Task: estimate the LDA+SOC result for AlB2-type yttrium diboride.
Answer: density of states within about 0.4 eV of the Fermi level 0.352 states/eV per atom

Q: What does HSE06 hybrid DFT give for K₂AuBr₃Cl (space group No. 38) (remark: doubtful: a missing or small moment may come from starting with too little spin, or none)?
A: The density of states within about 0.4 eV of the Fermi level is 0.302 states/eV per atom.

Q: What does PBEsol+D3(BJ) give for BeAg₂SnTe₄ (space group No. 121)?
A: The density of states within about 0.4 eV of the Fermi level is 0.285 states/eV per atom.

Q: What does r²SCAN+D3(BJ) give for Sn₃TeSe₈ (space group No. 166) (+2.25% shear deformation between [112̄0] and [0001])?
A: The density of states within about 0.4 eV of the Fermi level is 0.115 states/eV per atom, the energy relative to the unstrained cell is 0.336 meV/atom and the shear stress is 0.181 GPa.

Q: What does vdW-DF2 give for BaPdSi3 (space group Fmm2)?
A: The density of states within about 0.4 eV of the Fermi level is 0.398 states/eV per atom.

Task: estimate the GGA-PBEsol result for Hg₄SiGe₃Te₄ (space group No. 156) (-2.25% equibiaxial strain in (0001), other strain components zero).
Answer: density of states within about 0.4 eV of the Fermi level 0.325 states/eV per atom and mean in-plane stress, positive in tension -2.173 GPa

Q: What does DFT-LDA give for SrCaCu₄Si₄ (space group No. 65)?
A: The density of states within about 0.4 eV of the Fermi level is 0.318 states/eV per atom and the energy of mixing from SrCu2Si2 and CaCu2Si2 in the I4/mmm structure is 5.117 meV/atom.

Task: estimate the optB88-vdW result for Ga₂Al₄N₃As₃ (space group No. 25).
Answer: density of states within about 0.4 eV of the Fermi level 0.075 states/eV per atom

Task: estimate the r2SCAN meta-GGA result for La₃Ni₂Au₂ (space group No. 12).
Answer: density of states within about 0.4 eV of the Fermi level 0.722 states/eV per atom

Q: What does DFT-LDA give for Nb₂SiGeSe₂ (space group No. 115)?
A: The density of states within about 0.4 eV of the Fermi level is 0.468 states/eV per atom.

Q: What does PBEsol+SOC give for CaCoAuGe2 (space group F222)?
A: The density of states within about 0.4 eV of the Fermi level is 0.596 states/eV per atom, the largest spin moment on one atom is 1.130 μB and the largest orbital moment on one atom, in size is 0.089 μB.

Q: What does DFT-LDA give for Be2V (space group P63/mmc) (on the lattice of Be2Mo)?
A: The density of states within about 0.4 eV of the Fermi level is 0.870 states/eV per atom.

Q: What does HSE06 hybrid DFT give for YTa3Al8 (space group R3m)?
A: The density of states within about 0.4 eV of the Fermi level is 0.388 states/eV per atom.

Q: What does BEEF-vdW give for Ti₄STe₇ (space group No. 156) (fixed Mo₄STe₇ cell)?
A: The density of states within about 0.4 eV of the Fermi level is 0.820 states/eV per atom.

Q: What does r²SCAN+SOC give for Zr₃PdAu₅Al₃ (space group No. 44)?
A: The density of states within about 0.4 eV of the Fermi level is 0.294 states/eV per atom.

Task: estimate the r2SCAN meta-GGA result for IrPb (space group P63/mmc).
Answer: density of states within about 0.4 eV of the Fermi level 0.539 states/eV per atom

Q: What does r²SCAN+SOC give for BaPtZn (space group No. 63)?
A: The density of states within about 0.4 eV of the Fermi level is 0.438 states/eV per atom.

Task: estimate the GGA-PBEsol result for Co₈RhPt (space group No. 83).
Answer: density of states within about 0.4 eV of the Fermi level 1.222 states/eV per atom, spin polarisation near the Fermi level -46.67 %, shear modulus (Hill average) 105.7 GPa, Young's modulus (Hill average) 276.9 GPa, highest zone-centre vibration of the computed cell 253.9 cm⁻¹ and largest spin moment on one atom 1.746 μB

Q: What does SCAN+rVV10 give for BaCaSr₄In₂O₂ (space group No. 139)?
A: The density of states within about 0.4 eV of the Fermi level is 0.618 states/eV per atom.

Task: estimate the r2SCAN meta-GGA result for AlNi₃Pt₄ (space group No. 139).
Answer: density of states within about 0.4 eV of the Fermi level 0.822 states/eV per atom, spin polarisation near the Fermi level -54.06 %, highest zone-centre vibration of the computed cell 296.5 cm⁻¹ and largest spin moment on one atom 0.945 μB

Q: What does r2SCAN meta-GGA give for Co₃Pd (space group No. 71)?
A: The density of states within about 0.4 eV of the Fermi level is 0.780 states/eV per atom, the spin polarisation near the Fermi level is -68.60 % and the largest spin moment on one atom is 2.082 μB.

Task: estimate the GGA-PBEsol result for W₄AlB (space group No. 97).
Answer: density of states within about 0.4 eV of the Fermi level 0.612 states/eV per atom, highest zone-centre vibration of the computed cell 519.0 cm⁻¹ and energy of mixing from W2B and W2Al in the I4/mcm structure 106.9 meV/atom

Q: What does GGA-PBEsol give for Sc6TeS12 (space group R-3)?
A: The density of states within about 0.4 eV of the Fermi level is 0.193 states/eV per atom.

Q: What does GGA-PBEsol give for La₄Pt₄SbAs₃ (space group No. 44)?
A: The density of states within about 0.4 eV of the Fermi level is 0.408 states/eV per atom and the highest zone-centre vibration of the computed cell is 232.2 cm⁻¹.